compound; symmetry; theory; result
As1 Bi2 Se2; No. 12; r2SCAN+D4, with faces that a learned potential relaxed and DFT didn't; formation energy of a 5 nm nanoparticle from MLIP-relaxed slabs (no DFT relaxation) -0.177 eV/atom
Co1 Cu47 Sn16; No. 8; r²SCAN; volume 14.0 A^3/atom
N4 Sc1 Zr3; No. 65; r²SCAN; magnetization M 0.00 μB per atom
Cu2 Pb1 Tm2; No. 127; r²SCAN; E_f -0.43 eV/atom